Calculated properties

Within r²SCAN+rVV10, the (100) surface plane of AgF8GaNi2 (Cmmm) (d_slab = 10.0 Å) is found to have a magnetic moment of 0.33 μB/atom.
Within HSE06 hybrid DFT, Zn(Ga) in AgGa2LiS4 (I-42m) (1 out of 8) is found to have a calculated widest gap near the Fermi level of 2.287 eV, a calculated gap between filled and empty levels of 0.000 eV and a largest spin moment on one atom of 0.084 μB.
The (010) surface of YO2 (C2/m) (7.4 Å film) was studied in HSE06 hybrid DFT, where its calculated smallest direct gap equals 3.958 eV.
Within r2SCAN meta-GGA, Fe(Nb) in Nb3S4 (P6_3/m) (1 out of 12) is found to have a density of states within about 0.4 eV of the Fermi level of 0.377 states/eV per atom, a spin polarisation near the Fermi level of -0.45 %, a net spin moment of the cell of 2.596 μB and a largest spin moment on one atom of 3.027 μB.
ZrSnS4 (C2/c) was studied in TM, where its hole mass (harmonic mean over directions) equals 1.030 m_e.
Within r²SCAN+D3(BJ), CaCl3Rb (R3c) is found to have a calculated widest gap near the Fermi level of 6.046 eV and a calculated gap between filled and empty levels of 6.046 eV.
Within r2SCAN meta-GGA, the (100) surface plane of Al2InZn2 (I4/mmm) (d_slab = 4.0 Å) is found to have a surface energy of 0.92 J/m2.
Al3CuPt4Sr2 (P-4m2) was studied in HSE06 hybrid DFT, where its density of states within about 0.4 eV of the Fermi level equals 0.376 states/eV per atom.